{"formula": "CdPb4S5", "sg": "I4/mmm", "xc": "r2SCAN", "hole effective mass (harmonic mean over directions) [m₀]": 0.256}
{"formula": "AlGaTe2", "sg": "Cm", "case": "+3% biaxial strain in the (001) plane, other dimensions held", "xc": "r2SCAN+D3(BJ)", "hole effective mass (harmonic mean over directions) [m₀]": 0.311, "strain-induced change in total energy [meV/atom]": 15.26, "half-trace of the in-plane stress tensor (compression negative) [GPa]": 2.472}
{"formula": "Cl", "sg": "Cmce", "xc": "TASK", "remark": "doubtful", "hole effective mass (harmonic mean over directions) [m₀]": 7.502}
{"formula": "Li5NI2", "sg": "Immm", "xc": "r2SCAN", "remark": "doubtful", "hole effective mass (harmonic mean over directions) [m₀]": 3.370}
{"formula": "C7H9NO2S", "sg": "P1", "case": "at 3 GPa", "xc": "HSE06+D3", "remark": "doubtful", "hole effective mass (harmonic mean over directions) [m₀]": 2.155}
{"formula": "HgPbZnCdS4", "sg": "Cm", "xc": "HSE06", "remark": "doubtful", "hole effective mass (harmonic mean over directions) [m₀]": 1.353}
{"formula": "Ga5AlN4P2", "sg": "R3", "xc": "PBEsol", "hole effective mass (harmonic mean over directions) [m₀]": 0.489}
{"formula": "Mg3Zn3S4Se2", "sg": "P3m1", "case": "+1% uniaxial strain along [1-100]", "xc": "PBEsol", "hole effective mass (harmonic mean over directions) [m₀]": 0.449, "strain-induced change in total energy [meV/atom]": 0.408, "uniaxial normal stress (compression negative) [GPa]": 0.644}
{"formula": "CaAt2 (calcium astatide)", "sg": "P-3m1", "case": "+3% biaxial strain in the (0001) plane, other dimensions held", "xc": "r2SCAN+rVV10", "hole effective mass (harmonic mean over directions) [m₀]": 0.585, "strain-induced change in total energy [meV/atom]": 8.312, "half-trace of the in-plane stress tensor (compression negative) [GPa]": 0.995}
{"formula": "alpha-tellurium(IV) oxide", "case": "+1% biaxial strain in the (001) plane", "xc": "SCAN+rVV10", "hole effective mass (harmonic mean over directions) [m₀]": 3.197, "median optical transition energy [eV]": 6.226, "strain-induced change in total energy [meV/atom]": 0.638, "half-trace of the in-plane stress tensor (compression negative) [GPa]": 1.045}
{"formula": "SnGeSe2", "sg": "Pmn21", "xc": "r2SCAN+rVV10", "hole effective mass (harmonic mean over directions) [m₀]": 0.276}
{"formula": "C14H16Cl2N2O6", "sg": "P-1", "case": "+2.4% biaxial strain in the (100) plane, other dimensions held", "xc": "r2SCAN+D3(BJ)", "remark": "doubtful: the result may have an error that comes from the set-up or the analysis", "hole effective mass (harmonic mean over directions) [m₀]": 5.491}
{"formula": "LiAgScAlS4", "sg": "I-4", "xc": "mBJ", "hole effective mass (harmonic mean over directions) [m₀]": 2.399}
{"formula": "LiTaS3", "sg": "Pnma", "case": "+1% biaxial strain in the (010) plane", "xc": "PBEsol", "hole effective mass (harmonic mean over directions) [m₀]": 0.897, "strain-induced change in total energy [meV/atom]": 1.253, "half-trace of the in-plane stress tensor (compression negative) [GPa]": 1.140}
{"formula": "AlSb (aluminium antimonide)", "xc": "AM05", "hole effective mass (harmonic mean over directions) [m₀]": 0.174, "measured": "hole mass 0.4 m_e (mean value)"}
{"formula": "Cs2AuBi", "sg": "Cmcm", "xc": "r2SCAN", "hole effective mass (harmonic mean over directions) [m₀]": 1.355, "shear modulus (VRH average) [GPa]": 4.14, "isotropic Young's modulus in the Voigt–Reuss–Hill (VRH) scheme [GPa]": 11.20, "Poisson's ratio from the Hill-averaged bulk and shear moduli": 0.352, "vL (polycrystal) [km s⁻¹]": 1.707}
{"formula": "ordered inverse spinel dizinc titanate", "xc": "PBEsol", "remark": "doubtful", "hole effective mass (harmonic mean over directions) [m₀]": 1.655}
{"formula": "Cs6RbKAu4P4", "sg": "Cm", "xc": "LDA", "hole effective mass (harmonic mean over directions) [m₀]": 1.080}
{"formula": "BaSrBi4O12", "sg": "C2/m", "case": "+0.8% biaxial strain in the (001) plane", "xc": "mBJ", "remark": "doubtful", "hole effective mass (harmonic mean over directions) [m₀]": 5.804}
{"formula": "Sr5N2Se2", "sg": "C2/m", "case": "at 6 GPa", "xc": "r2SCAN", "hole effective mass (harmonic mean over directions) [m₀]": 1.011}
{"formula": "rhombohedral caesium lead fluoride", "xc": "PBEsol", "hole effective mass (harmonic mean over directions) [m₀]": 0.545}
{"formula": "InGaMgO4", "sg": "R3m", "case": "+0.8% biaxial strain in the (0001) plane", "xc": "PBEsol", "remark": "doubtful", "hole effective mass (harmonic mean over directions) [m₀]": 2.932}
{"formula": "PbLaBiZrO6", "sg": "R3", "xc": "mBJ", "remark": "doubtful", "hole effective mass (harmonic mean over directions) [m₀]": 2.886}
{"formula": "Sb3Cl14Br", "sg": "I4/m", "xc": "r2SCAN", "remark": "doubtful", "hole effective mass (harmonic mean over directions) [m₀]": 5.543}